Calculations on W2Se3Te (C2/m, #12) with DFT (LDA) (remark: doubtful: it includes the strain energy of another functional's geometry) yield an E − E(Imm2 order, 36% unlike pairs) of 0.528 meV per atom. With MACE-MPA-0 (machine-learned potential), we obtain for W2SeTe3 (Imm2, #44) (Imm2 configuration, 29% heteroatomic pairs) (remark: doubtful: it includes the strain energy of another functional's geometry) an E − E(Imm2 order, 36% unlike pairs) of 0.397 meV per atom.